Simulation summary

According to HSE06 hybrid DFT, the (110) face of Rb4Hg2O (space group C2/m, #12) (4.1 Å film) has a work function of 2.17 eV.
At the DFT (PBEsol) level, a neutral K interstitial in RbKMgH4 (space group I4mm) (63-atom cell, from the pure elements) shows a formation energy of 2.73 eV.
At the HSE06 hybrid DFT level, substitutional Nb on the Cu site in β-CuCNS (space group R3m, #160) (1 in 8) shows a theoretical widest gap near the Fermi level of 1.488 eV and a theoretical gap between filled and empty levels of 1.313 eV. Measurements on CuCNS (β, R3m) find an optical gap of 3.6 eV (p-type, absorption edge at 345 nm, diffuse reflectance).
At the r2SCAN meta-GGA level, Zr2MoN3 (space group C2/m, #12) shows a volume of 11.3 Å³/atom.
At the rev-vdW-DF2 level, Nb substituting for W in WCrFe (space group Imma) (1 in 12) shows a density of states within about 0.4 eV of the Fermi level of 1.188 states/eV per atom.
At the r2SCAN meta-GGA level, substitutional N on the O site (5-fold site) in CsIO3 (space group Pmn2_1, #31) (1 in 18) shows a substitution energy of 4.83 eV.
According to MACE-MPA-0 (machine-learned potential), a neutral Sb-on-Ni antisite in InNiSb (space group F-43m) (24-atom cell, from the pure elements) has a formation energy of 2.61 eV.
At the DFT-LDA level, the (100) face of Ca2CdSbBi (space group Cmc2_1, #36) (9.3 Å film) shows an ionization potential of 4.17 eV.